diamond-cubic germanium, P–vacancy pair (P_Ge–Vac_Ge), at the measured lattice, charge 0, spin 1/2, about Cs symmetry, nucleus: Ge with 3 Ge at 2.47 to 2.56 Å, 3.51 Å from the atom with the most spin, mean of 2 alike by HSE06 (remark: probably depends on the cell's size; sensitive to the k-mesh; the isotropic part lacks core polarization) -> isotropic ⁷³Ge hyperfine constant -32.4 MHz, ⁷³Ge axial hyperfine parameter b (defined by A∥ = a + 2b) -1.70 MHz